Computed values

## wurtz-stannite Ag2CdSiS4
r2SCAN meta-GGA results
Ag 4d electron count per atom (filled states): 9.9
band center ε_4d − E_VBM of occupied Ag states: -3.07 eV
Cd 4d electron count per atom (filled states): 10
band center ε_4d − E_VBM of occupied Cd states: -8.48 eV
Si 3p electron count per atom (filled states): 2.2
S 3p electron count per atom (filled states): 4.9

## Mg2PdGa in P63/mmc, hexagonal
r2SCAN meta-GGA results
reflectance trough wavelength: 440 nm
reflectivity at the dip: 47 %